Simulation summary

According to r2SCAN+U, BaSr2Fe2O6 (space group I4/mmm) has a conduction-band effective mass of 1.10 mₑ.
At the DFT (r2SCAN) level, LiTl2GaF6 (space group Fm-3m) shows a conduction-band effective mass of 0.51 mₑ.
According to r2SCAN+U+rVV10, KPbMnBr5 (space group C2/c) has a conduction-band effective mass of 2.80 mₑ.
According to DFT (r2SCAN), CuAuF5 (space group P-1) has a conduction-band effective mass of 2.50 mₑ.
According to r2SCAN+U, RbK2Mn2F7 (space group I4/mmm) has a conduction-band effective mass of 0.54 mₑ.
According to DFT (r2SCAN), Sr2IrO5 (space group Pnma) has a conduction-band effective mass of 3.40 mₑ.
At the DFT (r2SCAN) level, Pb3TeO4I2 (space group Amm2) shows a conduction-band effective mass of 0.44 mₑ.
At the r2SCAN+rVV10 level, Ta6O13(TeO3)2 (space group P63/m) shows a conduction-band effective mass of 2.20 mₑ.
At the r2SCAN+U level, BaSrLaWO6 (space group P-1) shows a conduction-band effective mass of 1.20 mₑ.
At the DFT (r2SCAN) level, KRaLaWO6 (space group F-43m) shows a conduction-band effective mass of 0.70 mₑ.
At the r2SCAN+rVV10 level, CsRbNaCl3 (space group P2_1/m) shows a conduction-band effective mass of 0.44 mₑ.
According to DFT (r2SCAN), Li3P11 (space group Cm) has a conduction-band effective mass of 0.67 mₑ.